Calculated properties

Task: estimate the r²SCAN ΔSCF on r²SCAN+rVV10 geometries result for an F atom (no bond to the surface; accepting an H bond from O) of reacted NF3 (split into FNO (with O from the slab, with no bond to the surface) and 2 × F (on Hf)) on hydroxylated m-HfO₂(1̄11) surface with terminal OH, bridging OH and H₂O coverages of 2.3, 2.3 and 2.3 nm⁻² (adsorbed at an areal density of 0.76/nm²) (remark: not checked against measurements; other products may be lower; less sure, as electrons probably drifted into a level that the hole pulls down; a charge-transfer final state, so the main line may lie higher).
Answer: core-level F 1s binding-energy shift (relative to F bonded to N in gaseous NF3) -6.20 eV and final-state (screening) part of the F 1s shift (relative to F bonded to N in gaseous NF3) -2.72 eV